Relaxed structures from a DFT study of the aqueous cleavage of the Si-C bond of SiF3-CH=CH2 (a cluster model of a low-k film, as made or after a plasma) by F⁻; 3 further explicit waters

They can include metastable forms and fragments. Learned potentials proposed many of the starting structures.

The reactants' complex (2 C, 4 F, 9 H, 3 O and 1 Si atoms, charge -1, singlet), relaxed in B3LYP-D4 in a continuum of water:
19
pbc="F F F"
C 2.03 0.336 -1.036
C 0.954 0.026 -1.778
Si -0.68 0.764 -1.508
F -1.833 -0.297 -1.203
F -0.708 1.843 -0.336
F -1.209 1.541 -2.804
F -0.321 -0.68 1.666
O -2.87 -0.266 1.774
O 0.418 -2.739 0.294
O 0.931 1.472 2.356
H 3.006 -0.117 -1.235
H 1.98 1.044 -0.203
H 1.053 -0.692 -2.601
H -3.157 -0.22 0.85
H -1.885 -0.428 1.719
H 0.143 -1.931 0.814
H 0.902 -2.381 -0.465
H 0.453 0.64 2.075
H 0.793 2.085 1.62

The products' complex (2 C, 4 F, 9 H, 3 O and 1 Si atoms, charge -1, singlet), relaxed in B3LYP-D4 in a continuum of water:
19
pbc="F F F"
C 0.034 -0.258 2.233
C -0.995 -1.027 2.602
Si 1.647 1.405 -1.19
F 2.189 2.895 -0.606
F 2.505 0.645 -0.016
F 1.216 -0.149 -1.801
F 2.427 1.688 -2.606
O -0.44 -1.977 -0.619
O 0.08 1.855 -0.973
O -2.056 0.152 -1.382
H 1.064 -0.5 2.516
H -0.11 0.643 1.628
H -0.852 -1.93 3.205
H -0.404 -1.793 0.336
H 0.276 -1.425 -0.996
H -0.631 1.205 -1.188
H -2.024 -0.782 2.316
H -2.307 0.052 -2.313
H -1.621 -0.7 -1.144

An intermediate (2 C, 4 F, 9 H, 3 O and 1 Si atoms, charge -1, singlet), relaxed in B3LYP-D4 in a continuum of water:
19
pbc="F F F"
C -3.126 0.751 -1.721
C -2.415 1.188 -0.669
Si -0.802 0.48 -0.074
F 0.639 1.069 -0.611
F -0.753 -0.737 1.034
F -0.703 -0.721 -1.308
F -0.707 1.599 1.237
O 1.618 1.027 2.759
O 1.685 -2.065 -1.023
O 2.911 -0.904 1.182
H -4.072 1.222 -2.012
H -2.793 -0.091 -2.335
H -2.817 2.038 -0.105
H 0.804 1.277 2.284
H 2.042 0.353 2.181
H 0.807 -1.66 -1.182
H 1.501 -3.003 -0.861
H 2.456 -1.304 0.402
H 3.725 -0.52 0.822

An intermediate (2 C, 4 F, 9 H, 3 O and 1 Si atoms, charge -1, singlet), relaxed in B3LYP-D4 in a continuum of water:
19
pbc="F F F"
C -1.345 -2.625 0.734
C -1.68 -1.824 -0.289
Si -0.76 -0.278 -0.884
F -2.157 0.586 -1.352
F 0.821 -0.776 -0.512
F -0.813 0.552 0.645
F -0.574 -0.836 -2.485
O 2.202 2.256 -0.062
O 0.179 1.377 -1.545
O 1.282 1.065 2.228
H -0.46 -2.43 1.353
H -1.928 -3.514 1.008
H -2.583 -2.105 -0.854
H 0.498 0.772 1.709
H 2.012 1.839 0.816
H 1.748 0.249 2.464
H 3.041 1.867 -0.353
H 0.95 1.702 -0.988
H -0.434 2.124 -1.633

An intermediate (2 C, 4 F, 9 H, 3 O and 1 Si atoms, charge -1, singlet), relaxed in B3LYP-D4 in a continuum of water:
19
pbc="F F F"
C -1.545 -2.064 0.735
C -0.671 -1.999 -0.282
Si 0.95 -1.068 -0.313
F 0.658 -0.308 1.23
F 1.394 -1.766 -1.811
F 2.298 -1.746 0.364
F 1.726 1.06 -3.293
O 0.509 2.781 0.245
O 1.111 0.453 -1.022
O -1.204 1.496 1.989
H -1.375 -1.541 1.682
H -2.47 -2.649 0.665
H -0.922 -2.563 -1.191
H -2.074 1.281 1.619
H 0.074 3.369 -0.391
H -0.638 0.726 1.768
H -0.206 2.491 0.861
H 0.909 1.269 -0.493
H 1.476 0.778 -2.361

A reactant or product on its own (2 C, 3 F, 3 H and 1 Si atoms, singlet), relaxed in B3LYP-D4 in a continuum of water:
9
pbc="F F F"
C 0.295 0.194 1.524
C 0.648 0.297 0.231
Si -0.436 -0.24 -1.118
F -0.798 0.928 -2.147
F -1.829 -0.811 -0.591
F 0.199 -1.391 -2.027
H 0.965 0.523 2.325
H -0.67 -0.221 1.835
H 1.626 0.72 -0.031
